With r²SCAN, we obtain for Sr3HfTiO7 [I4mm] (-1.2% (001) biaxial strain) a strain perpendicular to the (001) plane of 0.728 %.

Calculations on MgGeO2 [Cmc21] (+1.5% uniaxial strain along [010]) with rev-vdW-DF2 yield a conduction-band effective mass of 0.42 m_0.

With PBE, we obtain for chalcopyrite AgInSe2 a calculated density of 5.455 g cm⁻³, an average distance from each atom to its closest neighbor of 2.654 Å, a lattice parameter a of 6.195 Å, a c of 12.08 Å and a mean distance between the indium site and the 4 closest atoms of 2.647 Å. In the lab, it shows a density of 5.81 g/cm³ (chalcopyrite, X-ray) and a = 6.102, c = 11.69 Å (chalcopyrite, 298 K).

Calculations on Cs2PdC2 [P-3m1] with r²SCAN yield a bulk elastic modulus of 32 GPa.